When orthorhombic Ti<sub>3</sub>Fe<sub>4</sub>Ge<sub>4</sub> (Immm, #71) is calculated with DFT (r2SCAN), the nearest neighbours (Fe–Ge) is 2.35 Å and the nearest neighbours (Ti–Ge) is 2.71 Å.
When Mg6ZnFeO8 (Cmmm) is calculated with r²SCAN+U, the mean Bader basin volume (Mg) is 4.5 Å³, the mean Bader basin volume (Zn) is 8.3 Å³, the mean Bader basin volume (Fe) is 8.9 Å³ and the mean Bader basin volume (O) is 13.4 Å³.